Calculated properties

| Crystal | Symmetry | Theory | Remark | Result |
|---|---|---|---|---|
| tetragonal MnZn3Te4 | P-42m | r2SCAN+rVV10 | - | electron effective mass 0.17 mₑ |
| tetragonal MgCdSi2Sb4 | I-4 | AM05 | - | computed bandgap 0.6 eV |
| cubic MnRhPtGa | F-43m | rSCAN | doubtful: it includes the strain energy of another functional's geometry | heat of formation -0.7 eV per atom |
| monoclinic Zr4Ti2AgIn | Pm | PBEsol | - | heat of formation -0.1 eV per atom |